Within LDA, PtO (P63mc) (remark: doubtful: it includes the strain energy of another functional's geometry) is found to have an energy difference ΔE with respect to the P42/m phase of 371.4 meV/atom.